Q: What does r2SCAN meta-GGA give for hexagonal Au1 C2 Sb1 Sc4 (P-6m2, hexagonal)?
A: The unscreened free-electron (Drude) plasma energy is 3.89 eV, the unscreened plasma energy (minimum over polarisation directions) is 1.17 eV, the energy of the lowest-lying plasmon is 12.98 eV, the solar absorptance αs (opaque) is 49 %, the light transmittance τv of a 10 nm layer is 26 % and the hyperbolic bandwidth is 0.00 eV.

Task: estimate the r2SCAN+rVV10 result for orthorhombic As2 Sb1 Y3 (Immm, orthorhombic).
Answer: principal EFG component Vzz at the Sb site -2.70 ×10²¹ V/m², EFG asymmetry parameter η at the Sb site 0.39, magnitude of the Sb quadrupole coupling constant 35.5 MHz, highest pure quadrupole resonance frequency of antimony 10.4 MHz, principal EFG component Vzz at the As site 1.69 ×10²¹ V/m² and EFG asymmetry parameter η at the As site 0.24

Q: What does r2SCAN shifted to the HSE06 gap give for hexagonal Ba1 O3 Pd1 (P63mc, hexagonal)?
A: The refractive index n (λ → ∞) is 2.30, the electronic part of the relative permittivity (εel) is 5.30, the refractive index at 589 nm is 2.41, the long-wavelength birefringence is 0.283, the optical anisotropy Δn (589 nm) is 0.319 and the Abbe no. is 15.

Q: What does r2SCAN meta-GGA give for tetragonal Ag1 As2 Ba1 Mn1 (I-4m2, tetragonal)?
A: The Ba 5d partial density of states at the Fermi level per eV per Ba atom is 0.17, the Mn 3d partial density of states at the Fermi level per eV per Mn atom is 0.12, the Ag 4d partial density of states at the Fermi level per eV per Ag atom is 0.082, the As 4s partial density of states at the Fermi level per eV per As atom is 0.010 and the As 4p partial density of states at the Fermi level per eV per As atom is 0.40.